Simulation summary

| Crystal | Symmetry | Case | Functional | Result |
|---|---|---|---|---|
| MnCoS2 | P-4m2 | - | r²SCAN+D3(BJ) | a 3.565 Å; unit-cell parameter c 5.012 Å; ρ 4.641 g/cc; average nearest-neighbor distance ⟨d_NN⟩ 2.160 Å; average interlayer distance d 5.012 Å |
| ZrPdAs | P63/mmc | Y on the Zr site (Y_{Zr}) (site 1 of 2), 1 in 16 | r²SCAN | a 4.176 Å; unit-cell parameter c 14.37 Å; mean distance between the dopant and its 14 nearest neighbours 3.175 Å; change in cell volume per atom 0.822 % |